Computed values

Compound	Symmetry	System	Theory	Remark	Result	experimental value
trigonal CaMgCu2P2 (calcium magnesium copper phosphide)	P-3m1, trigonal	-	DFT (PBEsol)	-	electronic DOS in a window of about ±0.2 eV centered on the Fermi energy 0.084 states/eV per atom	-
cubic Cr-Pb compound CrPb	P213, cubic	-	DFT (PBEsol)	not the ground state	electronic DOS in a window of about ±0.2 eV centered on the Fermi energy 1.011 states/eV per atom; spin polarisation of the electronic states near the Fermi level -19.18 %; max. atomic spin moment m_s 3.281 μ_B	-
LiSmCu2P2	P-3m1	-	BEEF-vdW	-	electronic DOS in a window of about ±0.2 eV centered on the Fermi energy 1.373 states/eV per atom; spin polarisation of the electronic states near the Fermi level 83.70 %; max. atomic spin moment m_s 5.329 μ_B	-
tetragonal La2Sb (lanthanum antimonide)	I4/mmm, tetragonal	+1.2% biaxial strain in the (001) plane	SCAN	-	electronic DOS in a window of about ±0.2 eV centered on the Fermi energy 1.255 states/eV per atom	-
trigonal TlPtBiO6 (thallium platinum bismuth oxide)	P312, trigonal	-	DFT (PBEsol)	-	electronic DOS in a window of about ±0.2 eV centered on the Fermi energy 0.189 states/eV per atom	-
rhombohedral Pd2NiSb4 (palladium nickel antimonide)	R-3m, rhombohedral	-	rMS-RPBEl	-	electronic DOS in a window of about ±0.2 eV centered on the Fermi energy 0.527 states/eV per atom	-
rhombohedral Y4SeO2	R-3m, rhombohedral	-	SG4	-	electronic DOS in a window of about ±0.2 eV centered on the Fermi energy 0.541 states/eV per atom	-
eta-AuSn4	Ccce, orthorhombic	-	v2-sregTM	-	electronic DOS in a window of about ±0.2 eV centered on the Fermi energy 0.434 states/eV per atom	-
orthorhombic YIn2Ga2P5 (yttrium indium gallium phosphide)	Immm, orthorhombic	-	DFT (PBEsol)	-	electronic DOS in a window of about ±0.2 eV centered on the Fermi energy 0.479 states/eV per atom	-
cubic Ta-Ni compound Ta7Ni	Im-3m, cubic	+2.25% biaxial strain in the (110) plane	r²SCAN+rVV10+SOC	-	electronic DOS in a window of about ±0.2 eV centered on the Fermi energy 1.012 states/eV per atom	-
orthorhombic Fe-Pt-Pd-Ni compound Fe4PtPdNi2	Cmmm, orthorhombic	at 10 GPa	r²SCAN+rVV10	-	electronic DOS in a window of about ±0.2 eV centered on the Fermi energy 0.573 states/eV per atom; spin polarisation of the electronic states near the Fermi level -51.59 %; max. atomic spin moment m_s 3.031 μ_B; local orbital moment on the most magnetic species 0.049 μ_B	-
cubic Sr3MgO (strontium magnesium oxide)	Pm-3m, cubic	-	r2SCAN meta-GGA	-	electronic DOS in a window of about ±0.2 eV centered on the Fermi energy 0.705 states/eV per atom	-
V2Cr2Al5	Immm	-	optPBE-vdW	-	electronic DOS in a window of about ±0.2 eV centered on the Fermi energy 0.744 states/eV per atom; spin polarisation of the electronic states near the Fermi level -2.38 %; max. atomic spin moment m_s 1.088 μ_B	-
tetragonal Ba2AuAg3Ge4 (barium gold silver germanide)	P-4m2, tetragonal	at 6 GPa	MS0	-	electronic DOS in a window of about ±0.2 eV centered on the Fermi energy 0.442 states/eV per atom	-
tetragonal AgBi3As2Te2	P-4m2, tetragonal	-	r2SCAN meta-GGA	-	electronic DOS in a window of about ±0.2 eV centered on the Fermi energy 0.308 states/eV per atom	-
D019 V3Sn	P63/mmc, hexagonal	-1.5% biaxial strain in the (0001) plane	MS2	-	electronic DOS in a window of about ±0.2 eV centered on the Fermi energy 1.147 states/eV per atom	-
tetragonal ordered In0.5Ga0.5Bi	I-42d, tetragonal	+2.4% biaxial strain in the (001) plane	DFT (PBEsol)	-	electronic DOS in a window of about ±0.2 eV centered on the Fermi energy 0.095 states/eV per atom; elastic strain energy 5.552 meV per atom; mean in-plane stress σ_∥ (positive = tensile) 1.111 GPa	-
tetragonal YGe2 (yttrium germanide)	I4/mmm, tetragonal	-	r2SCAN meta-GGA	-	electronic DOS in a window of about ±0.2 eV centered on the Fermi energy 0.624 states/eV per atom; average band velocity magnitude at E_F 5.293 10⁵ m/s; energy relative to the AlB2-type phase 157.9 meV per atom	-
trigonal ZrV2Se6 (zirconium vanadium selenide)	P-31m, trigonal	-	MS-PBEl	-	electronic DOS in a window of about ±0.2 eV centered on the Fermi energy 0.513 states/eV per atom; spin polarisation of the electronic states near the Fermi level 80.28 %; max. atomic spin moment m_s 1.374 μ_B	-
hexagonal ReO3 (rhenium trioxide)	P6/mmm, hexagonal	-	r2SCAN meta-GGA	-	electronic DOS in a window of about ±0.2 eV centered on the Fermi energy 0.192 states/eV per atom; average band velocity magnitude at E_F 7.595 10⁵ m/s	-
Co2Pt4AuCu	P4mm	-	DFT (PBEsol)	-	electronic DOS in a window of about ±0.2 eV centered on the Fermi energy 0.883 states/eV per atom; spin polarisation of the electronic states near the Fermi level -47.64 %; Voigt–Reuss–Hill shear modulus 81.81 GPa; modulus of elasticity (Hill average) 220.1 GPa; elastic stiffness constant C11 407.4 GPa; elastic stiffness constant C12 129.4 GPa	-
Ta2Ge	I4/mmm	on the lattice of Ta2Sn	r2SCAN meta-GGA	-	electronic DOS in a window of about ±0.2 eV centered on the Fermi energy 0.416 states/eV per atom; average band velocity magnitude at E_F 5.584 10⁵ m/s; Voigt–Reuss–Hill shear modulus 67.60 GPa; modulus of elasticity (Hill average) 170.3 GPa; elastic stiffness constant C11 204.8 GPa; elastic stiffness constant C12 77.20 GPa	-
1T-niobium disulfide	-	at 1 GPa	DFT (PBEsol)	-	electronic DOS in a window of about ±0.2 eV centered on the Fermi energy 0.599 states/eV per atom; average band velocity magnitude at E_F 4.491 10⁵ m/s	-
rhombohedral Co-Pd compound CoPd3	R-3m, rhombohedral	-	DFT (PBEsol)	-	electronic DOS in a window of about ±0.2 eV centered on the Fermi energy 1.081 states/eV per atom; average band velocity magnitude at E_F 3.520 10⁵ m/s; spin polarisation of the electronic states near the Fermi level -49.53 %; max. atomic spin moment m_s 2.010 μ_B; local orbital moment on the most magnetic species 0.114 μ_B	CoPd3 (phase not stated): ordered moment = 2 μB (for Co, neutron diffraction)
orthorhombic HfSe3 (hafnium triselenide)	Cmcm, orthorhombic	+1% biaxial strain in the (010) plane	rev-vdW-DF2	-	electronic DOS in a window of about ±0.2 eV centered on the Fermi energy 0.094 states/eV per atom; elastic strain energy 1.553 meV per atom; mean in-plane stress σ_∥ (positive = tensile) 1.181 GPa	-
trigonal Mn-Pd-Co compound Mn2Pd5Co	P3m1, trigonal	-	r2SCAN meta-GGA	-	electronic DOS in a window of about ±0.2 eV centered on the Fermi energy 0.576 states/eV per atom; spin polarisation of the electronic states near the Fermi level -28.39 %; max. atomic spin moment m_s 4.065 μ_B	-
orthorhombic Mn-Co-Pd-Ni compound Mn4CoPdNi2	Cmmm, orthorhombic	at 10 GPa	r2SCAN meta-GGA	-	electronic DOS in a window of about ±0.2 eV centered on the Fermi energy 1.146 states/eV per atom; spin polarisation of the electronic states near the Fermi level -8.94 %; max. atomic spin moment m_s 3.230 μ_B	-
orthorhombic Rh-Ni-Ag-In compound RhNiAgIn3	Amm2, orthorhombic	-	r2SCAN meta-GGA	-	electronic DOS in a window of about ±0.2 eV centered on the Fermi energy 0.409 states/eV per atom	-
tetragonal Y-Cr-Pt compound YCrPt6	P4/mmm, tetragonal	-	DFT-LDA	-	electronic DOS in a window of about ±0.2 eV centered on the Fermi energy 1.094 states/eV per atom; spin polarisation of the electronic states near the Fermi level 52.14 %; Voigt–Reuss–Hill shear modulus 88.63 GPa; modulus of elasticity (Hill average) 236.8 GPa; elastic stiffness constant C11 320.0 GPa; elastic stiffness constant C12 212.7 GPa	-
rhombohedral Sr-Cu compound SrCu	R-3m, rhombohedral	+1.5% biaxial strain in the (0001) plane	SCAN+rVV10	-	electronic DOS in a window of about ±0.2 eV centered on the Fermi energy 0.549 states/eV per atom; average band velocity magnitude at E_F 5.331 10⁵ m/s	-
orthorhombic BaRu2Ge2 (barium ruthenium germanide)	Fddd, orthorhombic	at 4.5 GPa	BEEF-vdW	-	electronic DOS in a window of about ±0.2 eV centered on the Fermi energy 0.282 states/eV per atom	-
cubic Rh-Mn-Ga compound Rh2MnGa	Fm-3m, cubic	on the lattice of Co2MnGa	AM05	-	electronic DOS in a window of about ±0.2 eV centered on the Fermi energy 0.458 states/eV per atom; average band velocity magnitude at E_F 2.406 10⁵ m/s; spin polarisation of the electronic states near the Fermi level 90.42 %; max. atomic spin moment m_s 3.112 μ_B	-